Computed values

HSE06+D3(BJ) gives Bi replacing Sn in rhombohedral Sr2SnI6 (R-3m) (substitution level 1/4) (remark: doubtful) a net spin moment of the cell of 0.500 μB and a largest spin moment on one atom of 0.238 μB.
GAM gives the tetragonal SrPtZn(100) surface (P4/nmm) (thickness t = 4.3 Å) a density of states within about 0.2 eV of the Fermi level of 0.311 states/eV per atom.
r²SCAN predicts that orthorhombic Ca2Al3 (Fdd2) has a density of states within about 0.2 eV of the Fermi level of 0.458 states/eV per atom.
GGA-PBEsol predicts that hexagonal ZrNiSi (P63mc) has a lattice constant a of 3.999 Å, a lattice constant c of 6.464 Å, a density of 6.603 g/cm³, a mean distance to the nearest neighbour of 2.445 Å and a shortest distance between two atoms of 2.370 Å.
r²SCAN gives a (010)-oriented slab of BeHg4Te5 (≈9-Å-thick layer with the outermost Te substituted by Se, indices in the ordered crystal's lattice basis) an electron affinity of 4.48 eV.
r²SCAN+SOC predicts that a neutral Zn vacancy (site 1 of 3) in Sr4PdZn3 (Pmm2) (32-atom cell) has a density of states within about 0.4 eV of the Fermi level of 0.667 states/eV per atom.
BEEF-vdW predicts that orthorhombic Y3ZnN (Cmcm) (remark: doubtful: it includes the strain energy of another functional's geometry) has a formation energy of -0.80 eV per atom.
LDA gives a neutral Mg vacancy defect in tetragonal MgCd2ZnSe4 (P-42m) (32 atoms/cell) a largest spin moment on one atom of 0.000 μB.
r²SCAN+SOC predicts that orthorhombic Ba4La4SbAs3 (Amm2) has a formation energy of -1.10 eV per atom.
GGA-PBEsol predicts that the hexagonal La2PtAs2(10-10) surface (P63/mmc) (thickness t = 3.8 Å) has an ionization energy of 2.84 eV.
HSE predicts that Cu replacing Au in tetragonal La2AuGe (P4/mmm) (substitution level 1/8) has a density of states within about 0.4 eV of the Fermi level of 0.654 states/eV per atom.
r²SCAN predicts that rhombohedral Sc2Pd4ZnIn (R-3m) has a density of states within about 0.4 eV of the Fermi level of 0.506 states/eV per atom.